Simulation summary

We ran r2SCAN+rVV10 on a (111)-oriented surface of Ga3OCl5 (P-1) and found that its surface energy is 0.19 J/m^2.

When Ba3PbNiCrRe2O12 (R3m) (double counting: following, bands: r2scan, kelvin: 600) is calculated with r2SCAN+DMFT at 600 K (remark: with mostly assumed scattering), the thermoelectric power factor S²σ of the paramagnetic phase at 600 K from DMFT is 2.3 μW/(cm K²) and the electronic contribution to the thermal conductivity of the paramagnetic phase at 600 K (DMFT) is 3.8 W m⁻¹ K⁻¹.